Simulation summary

LDA (VWN) gives MgRh4CoGa2 (P4/mmm) (+3.6% shear strain between [001] and [110]) a net magnetic moment of 0.38 μB/atom.
DFT-PBEsol gives monoclinic Li2HgSiS2Se2 (C2) a volume of 22.2 Å³/atom.